First-principles data

When the (100) surface plane of MgY2Se3 (I4/mmm) (7.9-Å-thick slab) is calculated with LDA, the work function is 3.45 eV.
When the (001) surface plane of B19 VPt (4.7-Å-thick slab) is calculated with PBEsol, the work function is 5.21 eV.
When the (110) surface plane of Hf5Ru4Co (P4/mmm) (6.8-Å-thick slab) is calculated with HSE06, the work function is 4.41 eV.
When a Pb-on-Sb substitution (PbSb) in a sheet of Sb2Te3 (doped with 25% lead) is calculated with LAK (remark: doubtful), the work function is 5.08 eV.
We ran HSE06 on the (110) surface of MnFeS3 (P21/m) (11.2 Å film) (remark: doubtful) and found that its work function is 4.69 eV.
We ran HSE06 on the (11-20) surface plane of Zr3O (P6322) (14.0-Å-thick slab) and found that its work function is 3.27 eV.
When a (0001) thin film of Pt2Au (approx. thickness: 14 Å, orientation: {111} (parent cubic basis)) is calculated with HLE17, the work function is 6.67 eV.
When the (010) surface plane of W2Mo2Co (Cm) (6.3-Å-thick slab) is calculated with HSE06, the work function is 3.69 eV.
We ran PBEsol on the (110) surface plane of Ti2V2GaS8 (Imm2) (9.7-Å-thick slab) and found that its work function is 5.16 eV.
We ran BEEF-vdW on the (10-10) surface plane of Sc2Au4ZnGa (R-3m) (6.6-Å-thick slab) and found that its work function is 4.17 eV.
When a (010) thin film of PbO2 (around 15 angstroms thick, outermost oxygen swapped out for selenium) is calculated with HSE06, the work function is 5.64 eV.
We ran PBEsol on the (100) surface of SrCuRhSb2 (P4/nmm) (6.8 Å film) and found that its work function is 3.90 eV.
We ran PBEsol on the (010) surface plane of Sr2AgZn (Amm2) (9.1-Å-thick slab) and found that its work function is 2.95 eV.
When the (100) surface plane of WRuO4 (Cmmm) (10.2-Å-thick slab) is calculated with PBEsol, the work function is 5.54 eV.
We ran vdW-DF3-opt2 on the (100) surface of Ta3W2Mo (P2/m) (8.4 Å film) and found that its work function is 4.16 eV.
We ran r2SCAN on a (100) thin film of Pt3Ni (around 8 angstroms thick, outermost nickel swapped out for tungsten) (remark: doubtful: a missing or small moment may come from starting with too little spin, or none) and found that its work function is 5.53 eV.